Calculations on Mn on Ga's site in wurtzite GaN (P63mc) (charge +2, spin 1, about C3v symmetry, nucleus: N with 1 Mn at 1.81 Å and 3 Ga at 2.04 Å, 1.81 Å from the atom with the most spin, mean of 4 alike) with HSE yield a ¹⁴N Fermi contact hyperfine constant of -3.33 MHz, a dipolar hyperfine coupling T of ¹⁴N (A∥ = A_iso + 2T) of -2.53 MHz, a ¹⁴N NQCC of 1.32 MHz, a quadrupolar asymmetry parameter ηQ of 0.07, a spin-up minus spin-down electron count in the atom's Voronoi cell of -0.076 electrons and a site-projected net spin of s character (PAW sphere) of -0.004 electrons. With HSE, we obtain for a germanium–vacancy defect pair (GeSi–VSi) in beta-Si₃N₄ (charge -1, spin 1/2, about C1 symmetry, nucleus: N with 2 Si at 1.63 Å, 3.17 Å from the atom with the most spin) a ¹⁴N Fermi contact hyperfine constant of 6.34 MHz, a dipolar hyperfine coupling T of ¹⁴N (A∥ = A_iso + 2T) of 1.38 MHz, a ¹⁴N NQCC of 0.88 MHz, a quadrupolar asymmetry parameter ηQ of 0.60, a spin-up minus spin-down electron count in the atom's Voronoi cell of 0.026 electrons and a site-projected net spin of s character (PAW sphere) of 0.002 electrons. With HSE, we obtain for a nitrogen-site vacancy (VN) in AlN (charge 0, spin 1/2, about Cs symmetry, nucleus: N with 4 Al at 1.88 to 1.90 Å, 4.82 Å from the atom with the most spin, mean of 2 alike) a ¹⁴N Fermi contact hyperfine constant of 15.0 MHz, a dipolar hyperfine coupling T of ¹⁴N (A∥ = A_iso + 2T) of 1.56 MHz, a ¹⁴N NQCC of 0.18 MHz, a quadrupolar asymmetry parameter ηQ of 0.86, a spin-up minus spin-down electron count in the atom's Voronoi cell of 0.037 electrons and a site-projected net spin of s character (PAW sphere) of 0.005 electrons. With HSE, we obtain for a silicon-site vacancy (VSi) in sinoite (Si₂N₂O) (charge -3, spin 1/2, about C1 symmetry, nucleus: N with 2 Si at 1.65 to 1.67 Å, with the most spin) a ¹⁴N Fermi contact hyperfine constant of 40.2 MHz, a dipolar hyperfine coupling T of ¹⁴N (A∥ = A_iso + 2T) of 33.7 MHz, a ¹⁴N NQCC of 4.59 MHz, a quadrupolar asymmetry parameter ηQ of 0.83, a spin-up minus spin-down electron count in the atom's Voronoi cell of 0.697 electrons and a site-projected net spin of s character (PAW sphere) of 0.023 electrons.